Calculated properties

According to WC, a 2D form of Zr2MoTiSe8 has a net moment of 0.03 μB/atom.